Calculated properties

Au6AgSn5 (space group Pm, #6)
functional: DFT-PBEsol
density of states within about 0.4 eV of the Fermi energy: 0.357 states/eV per atom

GeO2 (100) (space group C2/m, #12), 13.7 Å film
functional: DFT-r2SCAN
surface energy γ: 0.89 J/m2

Pr2Pt2In (space group P4/mbm, #127)
functional: DFT-PBEsol
length of lattice vector a: 7.705 Å
c-axis length: 3.755 Å
volumetric mass density: 11.72 g cm⁻³
mean nearest-neighbour (NN) spacing: 2.883 Å
minimum nearest-neighbour distance: 2.851 Å

PbSe2 (space group I4/mcm), (100) surface, 6.4 Å film
functional: DFT-HSE06
calculated bandgap energy: 0.38 eV

Mn2PtNi3 (space group P2/m, #10)
functional: DFT-r2SCAN
length of lattice vector a: 3.734 Å
lattice parameter b: 3.549 Å
c-axis length: 5.960 Å
volumetric mass density: 10.65 g cm⁻³
mean nearest-neighbour (NN) spacing: 2.570 Å
average bond length from Pt to its 12 closest atoms: 2.605 Å

Sc4Tl3InSe8 (space group R-3m)
functional: DFT-r2SCAN
average volume per atom: 26.0 A^3/atom

AgCrP2S6 (space group P2/c, #13)
functional: DFT-r2SCAN
remark: not the ground state
maximum spin magnetic moment on a single atom: 2.889 μ_B

Co2ZrSi2 (space group I4/mmm, #139), point defect Mn_Zr, 1 in 5
functional: DFT-r2SCAN
density of states within about 0.4 eV of the Fermi energy: 0.470 states/eV per atom
spin polarisation of the electronic states near the Fermi level: 3.32 %
net magnetic moment of the simulation cell (spin only): 4.542 μ_B
maximum spin magnetic moment on a single atom: 4.215 μ_B

LuZnSn2 (100) (space group P4/nmm, #129), 6.4 Å film
functional: DFT-HSE06
calculated bandgap energy: 0.00 eV

AlB2P2As (space group C2, #5)
functional: DFT-PBEsol
remark: without LO-TO splitting
highest Γ-point phonon frequency: 701 1/cm

CaMgPd2Si2 (space group P-3m1, #164)
functional: DFT-r2SCAN
length of lattice vector a: 4.244 Å
c-axis length: 6.987 Å

Hf2SnGeO8 (space group Cmm2, #35), neutral point defect Sn_Ge, 48-atom cell
functional: AM05
calculated maximum gap around the Fermi energy: 2.726 eV
calculated energy gap between occupied and unoccupied states: 2.726 eV